Computed values

We ran r²SCAN on Mn2P (I4/mcm, no. 140) (+2.4% shear strain between [001] and [110]) and found that its mean nearest-neighbour distance is 2.248 Å, its shortest center-to-vertex distance in the P coordination polyhedron is 2.244 Å and its distance from P to its farthest first-shell neighbor is 2.404 Å.